First-principles data

ZnSiBi2 (space group I-42d) was studied in GGA-PBEsol, where its formation energy from the elements equals 0.25 eV atom⁻¹. KIrSe2 (space group P-3m1, trigonal) was studied in r2SCAN+D3(BJ)-ATM, where its formation energy from the elements equals -0.79 eV atom⁻¹. FeCd3Se4 (space group P-42m, tetragonal) was studied in r2SCAN meta-GGA, where its formation energy from the elements equals -0.63 eV atom⁻¹. Ni4NbV3 (space group I4/mmm, tetragonal) was studied in optPBE-vdW, where its formation energy from the elements equals -0.16 eV atom⁻¹.